| crystal | space group | functional | ΔH$_f$ [eV per atom] |
|---|---|---|---|
| Ti$_2$Ni$_2$GeSi$_3$ | Pm | PET-OMat-S (machine-learned potential) | -0.41 |